Computed values

1. θ-Al₂O₃, F–Ga defect pair (F_O–Ga_Al), charge 0, spin 1/2, on the Al site with 4 O at a mean 1.77 Å and the O site with 3 Al at a mean 1.83 Å, about Cs symmetry, nucleus: O with 2 Al at 1.74 to 1.82 Å and 1 Ga at 1.87 Å, 1.87 Å from the atom with the most spin, mean of 2 alike: DD-PBE0 on HSE06 geometries (remark: this charge is never the stable one) Fermi contact hyperfine coupling a_iso of ¹⁷O -106 MHz, A_dip(¹⁷O) (A∥ = A_iso + 2A_dip) -11.4 MHz, ¹⁷O NQCC 4.45 MHz, Voronoi spin population of the atom 0.073 electrons
2. HfO₄Zr [Pc], C–Si defect pair (C_O–Si_Hf), polar orthorhombic phase, Hf and Zr in alternate (001) planes, charge +1, spin 1/2, on the O site with 2 Hf and 1 Zr at a mean 2.11 Å, about C1 symmetry, nucleus: O with 1 Si at 1.66 Å and 2 Zr at 2.10 to 2.20 Å, 2.76 Å from the atom with the most spin: HSE06 Fermi contact hyperfine coupling a_iso of ¹⁷O -12.2 MHz, A_dip(¹⁷O) (A∥ = A_iso + 2A_dip) -4.19 MHz, ¹⁷O NQCC -2.26 MHz, ηQ 0.87, Voronoi spin population of the atom 0.027 electrons, s contribution to the site's PAW-sphere spin magnetisation 0.001 electrons